DFT results

Interstitial O in Co (Fm-3m) (ferromagnetic, under 1 bar of O2, if no compound forms) was studied in PBEsol on rescaled RPBE geometries (remark: the same calculation in RPBE missed its lab check on heats of solution; beyond the dilute limit, so only a formal value), where its log₁₀ solubility of O (O/host atomic ratio) at 100 °C equals 0.9 and its log₁₀ solubility of O (O/host atomic ratio) at 400 °C equals -1.6.